Computed values

We ran ωB97M-V//r2SCAN+rVV10 with a CCSD(T) cluster correction on the etch step (*Si)2(*SiH)Si(OH) + HCl(g) → (*Si)2SiCl(OH) + *SiH2 (HCl breaking the Si-Si dimer bond) on Si(100)-(2×1) with one OH and one H on each dimer, all OH on the same side of the dimer row (1.18 nm² cell) (remark: not checked against measurements) and found that its adsorption energy before reaction (negative if bound) is -0.42 eV and its reaction energy (from the separated reactants to the product) is -0.99 eV.